{"formula": "Lu2C3N6", "sg": "C2/m", "xc": "PET-MAD-S 1.6 (machine-learned potential)", "ΔEf [eV per atom]": -0.94}
{"formula": "Cu3Ag", "sg": "Pmm2", "xc": "LDA", "remark": "doubtful: it includes the strain energy of another functional's geometry", "ΔEf [eV per atom]": 0.12}
{"formula": "Ag2CdSiSeTe3", "sg": "P1", "case": "P1 configuration, 42% heteroatomic pairs", "xc": "PBEsol", "ΔEf [eV per atom]": -0.16}
{"formula": "MgSnCl6", "sg": "R-3", "xc": "PBEsol+D3", "ΔEf [eV per atom]": -1.40}
{"formula": "MgY3Sn2", "sg": "P4/mmm", "xc": "HSE06", "ΔEf [eV per atom]": -0.54}
{"formula": "BaSrMg5Ag5", "sg": "Pmmm", "xc": "PBEsol", "ΔEf [eV per atom]": -0.21}
{"formula": "Cs2Hg2S3", "sg": "C2/m", "xc": "PET-OMAD-S (machine-learned potential)", "ΔEf [eV per atom]": -0.67}
{"formula": "CuAl2AsSe2", "sg": "I-4m2", "xc": "HSE06", "remark": "doubtful: it includes the strain energy of another functional's geometry", "ΔEf [eV per atom]": -0.74}
{"formula": "BaCuSbTe3", "sg": "P21/m", "xc": "MACE-MPA-0 (machine-learned potential)", "ΔEf [eV per atom]": -0.66}
{"formula": "Ti5In", "sg": "Cmmm", "xc": "PET-MAD-S 1.6 (machine-learned potential)", "ΔEf [eV per atom]": -0.12}
{"formula": "In5C3N", "sg": "P63mc", "xc": "r²SCAN", "ΔEf [eV per atom]": 0.65}
{"formula": "CaAg2GeSSe3", "sg": "P1", "xc": "PBEsol", "ΔEf [eV per atom]": -0.62}
{"formula": "PdCu2Al3", "sg": "P4/mmm", "xc": "r²SCAN", "ΔEf [eV per atom]": -0.45}
{"formula": "FePd2PtNi4", "sg": "Pmmm", "xc": "HSE06", "ΔEf [eV per atom]": -0.27}
{"formula": "LiBiO2", "sg": "P21/m", "xc": "TM", "remark": "doubtful: it includes the strain energy of another functional's geometry", "ΔEf [eV per atom]": -1.56}
{"formula": "NiSi2P3", "sg": "Cm", "case": "Cm atomic arrangement", "xc": "MACE-MPA-0 (machine-learned potential)", "ΔEf [eV per atom]": -0.26}